Ga2PAs (Ima2)
functional: DFT-LDA
energy relative to the ordered P4̄m2 structure: 0.759 meV/atom

Al2PAs (R3m)
functional: revPBE
remark: doubtful: it includes the strain energy of another functional's geometry
energy relative to the ordered P4̄m2 structure: 1.581 meV/atom